{"compound": "layered perovskite Sr2TiO4", "system": "gap: HSE06, wavelength: 589, thickness: 500", "method": "r²SCAN with independent particles and HSE06's gap, at 589 nm", "refractive index n at 589 nm (below the direct band gap)": 2.11, "birefringence at 589 nm (if below the direct band gap)": 0.032}
{"compound": "O6 Sc4 Y1", "space_group": "Cmcm", "method": "DFT-r2SCAN", "magnetization M [Bohr magnetons per atom]": 0.00}